DFT results

PET-OMat-S (machine-learned potential) gives V6NiBi2 (P-62m) a formation energy of 0.28 eV per atom.
DFT-LDA predicts that PbSn2ZnS4 (P4mm) (remark: doubtful: it includes the strain energy of another functional's geometry) has a formation energy of -0.54 eV per atom.
MACE-MPA-0 (machine-learned potential) predicts that ordered Hg0.5Cd0.5S0.25Te0.75 (Pmmm) has a volume of 27.6 Å³ per atom.
r2SCAN meta-GGA predicts that NaCl (R3m) (+3% biaxial strain in the (11-20) plane) has a mean electron effective mass of 0.49 electron masses.
TASK predicts that CaZn2O3 (Immm) has a computed smallest direct gap of 3.414 eV.
GGA-PBEsol gives Rb2NbBr6 (Fm-3m) a Poisson's ratio (Hill average) of 0.280, a longitudinal speed of sound in a polycrystal of 2.330 km/s, a transverse speed of sound in a polycrystal of 1.288 km/s and an elastic Debye temperature of 135.2 K.
WC gives ordered RbK0.25Na0.25Li0.5Te (I-42m) a formation energy of -1.08 eV per atom.
r2SCAN meta-GGA predicts that Hf2TiVO8 (Pmmm) (remark: doubtful: the run may have ended in a false, metastable or unconverged electronic or spin state) has a formation energy of -3.38 eV per atom.